First-principles data

When rhombohedral LiPdF3 (space group #161) is calculated with r²SCAN, the formation energy is -2.08 eV/atom.
When rhombohedral AgGdO2 (space group #166) is calculated with r²SCAN, the calculated band gap is 2.86 eV.
When orthorhombic SrZrSe2S (space group #62) (gap: HSE06, wavelength: 589, thickness: 500) is calculated with r²SCAN+rVV10 with independent particles and HSE06's gap, at long wavelengths, the long-wave refractive index by independent particles is 2.79 and the long-wave birefringence by independent particles is 0.173.
When vacancy-ordered double perovskite Cs2PtBr6 (space group #225) (gap: HSE06, wavelength: 589, thickness: 500) is calculated with r²SCAN+rVV10 with independent particles and HSE06's gap, at 589 nm, the refractive index at 589 nm, if that lies below the direct gap is 2.24 and the birefringence at 589 nm, if that lies below the direct gap is 0.000.
We ran r²SCAN on L10 CoPd and found that its density is 10.46 g/cm³, its energy above competing phases is 78 meV/atom, its cohesive energy is 4.35 eV/atom and its states at Fermi level is 0.71 per eV per atom.
We ran an optimally tuned hybrid (PBE-based) on B1 RbBr and found that its tuned share of exact exchange at short range is 53.3 % and its spread of the Wannier function that it's tuned on is 1.97 Å².
When orthorhombic Cs2NaI3 (space group #62) is calculated with HSEsol, the calculated least direct gap is 4.63 eV, the calculated band gap with spin-orbit coupling is 4.31 eV, the density is 3.83 g/cm³ and the energy above competing phases is 22 meV/atom.
When orthorhombic NaReO4 (space group #63) (start: r²SCAN) is calculated with G0W0 from r²SCAN, the least direct gap by G0W0 from r2SCAN is 7.72 eV and the excess of the least direct gap over the band gap by G0W0 from r2SCAN is 0.00 eV.
When orthorhombic NaTlSe3 (space group #36) is calculated with r²SCAN+rVV10, the density is 5.81 g/cm³, the energy above competing phases is 23 meV/atom and the cohesive energy is 2.85 eV/atom.
We ran r²SCAN+rVV10 on orthorhombic KCaOs4P4 (space group #65) and found that its formation energy is -0.53 eV/atom.
We ran PBE on Cs2Ce(PO4)2 (space group P-3m1) (compare: mixture) and found that its volume in PBE is 21.01 Å³ per atom and its formation energy in PBE is -2.578 eV per atom.
We ran an optimally tuned hybrid (PBE-based, with a spin-orbit correction) on orthorhombic K2ZnO2 (space group #72) and found that its calculated excess of the least direct gap over the band gap, by the optimally tuned hybrid is 0.00 eV.
When LiLuO2 (space group I41/amd) (element: Li) is calculated with r²SCAN, harmonic, the root-mean-square displacement of Li along one axis at 298 K by r2SCAN is 0.168 Å.
Experiment gives MnP (Pnma) a density of 5.776 g/cm³ (X-ray). When hexagonal MnP (space group #187) is calculated with r²SCAN, the density is 4.87 g/cm³, the energy above competing phases is 156 meV/atom, the cohesive energy is 3.71 eV/atom and the states at Fermi level is 0.28 per eV per atom.
We ran r²SCAN+rVV10 on tetragonal CsZnAsS4 (space group #82) and found that its volume is 27.8 Å³/atom.
When hexagonal Cs2SnF6 (space group #189) is calculated with HSEsol, the formation energy is -2.65 eV/atom.